DFT results

La4YN4 in C2/m by r2SCAN → ρλ along the worst axis 37.8 ×10⁻¹⁶ Ω m²
Y3BiO3 in #12, F(O) defect, site 4i at 0.31 0 0.59, in the growth that favours it most by r²SCAN with HSE06 band edges (remark: further charges may be stable) → defect formation enthalpy with the Fermi energy at midgap 0.53 eV
BaSrMgP2 in #36 by r²SCAN + SOC → intrinsic Seebeck coefficient at 600 K with DOS scattering -956 uV/K
Sr3Ga3SbSi2O14 in #150, Mg(Ga) defect, in the growth that favours it most by r²SCAN with HSE06 band edges (remark: further charges may be stable) → defect formation enthalpy with the Fermi energy at midgap 0.59 eV
wurtzite GaN in #186, K(i) defect, in the growth that favours it most by r²SCAN with HSE06 band edges → defect formation enthalpy with the Fermi energy at midgap 7.56 eV
Y3TaO7 in C2221, F on O's site, site 8c at 0.18 0.37 0.54 by r²SCAN with HSE06 band edges → lower bound on the Huang–Rhys factor S for hole capture in charge state 0 21.7
Ca3Pd3Au in #63 by r2SCAN → principal EFG component Vzz at the Au site 28.3 ×10²¹ V/m², asymmetry parameter η of the Au EFG tensor 0.41, Au NQCC (absolute value) 374 MHz, highest Au NQR frequency 192 MHz
Sr2BiV3O11 in #2, Sn(Bi) defect, in the growth that favours it most by r²SCAN with HSE06 band edges (remark: further charges may be stable) → defect formation enthalpy with the Fermi energy at midgap -0.14 eV
CuCoIrO6 in P-1 by r²SCAN+U → Ir NQCC (absolute value) 245 MHz, highest Ir NQR frequency 125 MHz
CuRhSnS4 in Imma by HSE06 + SOC → intrinsic σ/τ at 900 K 0.00073 ×10¹⁸ per Ω m s
Ca8PN4 in #216 by r2SCAN → formation energy -0.95 eV atom⁻¹
Sr2GeSe2S2 in Ama2, electrons by HSE06 + SOC → S (300 K, doping 1e+21 cm⁻³) -17 uV/K
SrFe2In3 in #63 by r2SCAN → ⟨V_Bader⟩(Sr) 22.0 Å3, ⟨V_Bader⟩(Fe) 17.4 Å3, ⟨V_Bader⟩(In) 26.7 Å3
Ca2MgSi2 in P4/mbm by r2SCAN → Mg NQCC (absolute value) 6.97 MHz, highest Mg NQR frequency 2.09 MHz
double perovskite Sr2CoNbO6 in #225, at 600 K by r²SCAN+U → phonon frequency at 50% of cumulative κ_lat (grain size 100 nm) 147 cm⁻¹, phonon frequency at 90% of cumulative κ_lat (grain size 100 nm) 398 cm⁻¹
Hf2Rh3Pt3 in #47 by r2SCAN → principal EFG component Vzz at the Hf site 1.09 ×10²¹ V/m², asymmetry parameter η of the Hf EFG tensor 0.73, Hf NQCC (absolute value) 88.5 MHz, highest Hf NQR frequency 17.9 MHz
non-crystalline ZrO2, Pt(i) defect, mean over sites by r2SCAN (remark: the same calculation in HSE06 failed its lab check; a learned potential made the glass) → transition level ε(0/2+) measured from the VBM 1.99 eV
Cu2CdSiSe3S in #8, V(Se) defect, site 2a at 0.64 0 0.22 by DD-RSH-CAM → transition level ε(0/2+) measured from the VBM 0.64 eV, transition level ε(0/2+) measured down from the CBM 1.55 eV, transition level ε(-/0) measured from the VBM 2.01 eV, transition level ε(-/0) measured down from the CBM 0.18 eV
K2Cu2NpS4 in #12 by r2SCAN → K 3p orbital occupancy per atom 6.0, mean energy of the filled potassium 3p states measured from the valence band edge -14.45 eV, Cu 3d orbital occupancy per atom 9.7, mean energy of the filled copper 3d states measured from the valence band edge -2.19 eV, Np 6d orbital occupancy per atom 2.4, Np 5f orbital occupancy per atom 4.0
amorphous Sb29Se71 by r²SCAN+rVV10 → mean Born charge of Sb 2.91 e, mean Born charge of Se -1.19 e
Na2Li3AuO4 in #12, recoil-free γ-ray resonance absorption by gold-197 by r2SCAN → quadrupole splitting ΔEQ of Au 3.03 mm/s, principal EFG component Vzz at the Au site 28.5 ×10²¹ V/m², asymmetry parameter η of the Au EFG tensor 0.08
Nd2Co2SiC in Immm by r2SCAN → Curie–Weiss temperature excluding 4f moments -67 K
Sr2NbN3 in #15, Nb(Sr) defect, site 8f at 0.23 0.12 0.42 by r²SCAN with HSE06 band edges → transition level ε(-/0) measured down from the CBM 0.26 eV
double perovskite Ba2YTaO6 in #225, N(O) defect, in the growth that favours it most by r²SCAN with HSE06 band edges (remark: further charges may be stable; The perfect crystal gains by a distortion that a defect or a carrier set off in another calculation, so it is probably unstable at 0 K, and these numbers are for the undistorted form) → energy of formation for net charge +3 with the electron chemical potential at the VBM -2.15 eV, energy of formation for net charge +2 with the electron chemical potential at the VBM -1.36 eV, energy of formation for net charge +1 with the electron chemical potential at the VBM 0.34 eV
AgBi2S3Cl in P21/m by HSE06 + SOC → Seebeck coefficient at zero doping and T = 600 K -5 uV/K
WO(P2O7) in #62 by r²SCAN shifted to the HSE06 gap → optical absorption edge at 10 μm⁻¹ (direct transitions only) 4.55 eV
hexagonal La2O3 in #164, Ti(La) defect, in the growth that favours it most by r²SCAN with HSE06 band edges → energy of formation for net charge +1 with the electron chemical potential at the VBM -2.68 eV, energy of formation for net charge 0 with the electron chemical potential at the VBM 1.62 eV
Ba4RhPt in #14 by r2SCAN → computed bandgap 0.00 eV
AuSb5 in #12, recoil-free γ-ray resonance absorption by gold-197 by r²SCAN+rVV10 → quadrupole splitting ΔEQ of Au -1.70 mm/s, principal EFG component Vzz at the Au site -16.0 ×10²¹ V/m², asymmetry parameter η of the Au EFG tensor 0.04
TiP2 in #62 by r2SCAN → lowest principal unscreened plasma frequency 1.71 eV
LaCu3O4 in Pm-3n by r2SCAN → Curie–Weiss θ 24 K
Ti0.8La0.2O1.9/4H-SiC stack by r2SCAN (remark: a learned potential made the glass) → dielectric film density 4.025 g/cc, optical permittivity of the dielectric 4.558